DFT results

an O vacancy with added H near the interface of amorphous SiO2 on β-Ga2O3(-201), 1.0 Å into the β-Ga2O3 from interface 1 by HISS (remark: one site in one model; a metastable level in HSE06; the passivant doesn't stay bonded at the defect; an unsure charge correction; its depth differs with its charge; the same calculation in HSE06 missed its lab check) => (+3/+2) charge transition level above the VBM of β-Ga2O3 5.33 eV